Computed values

We ran r²SCAN molecular dynamics on one impact of a neutral 35 eV Ar atom on reconstructed β-Si3N4(0001) without any termination (impinging along the normal, 0.1 Å from the highest Si atom, its line 0.10 Å from an Si 0.6 Å down from the top and 1.66 Å from an N at the top, 0 K slab, depth counted downward from the host's highest atom, negative above it) (remark: one trajectory, not a mean) and found that its distance of the incident particle from the nearest target atom 50.3 fs into the simulation is 2.78 Å, its distance of the incident particle from the nearest target atom 70.6 fs into the simulation is 3.21 Å, its distance of the incident particle from the nearest target atom 90.8 fs into the simulation is 3.24 Å and its distance of the incident particle from the nearest target atom 110 fs into the simulation is 3.52 Å.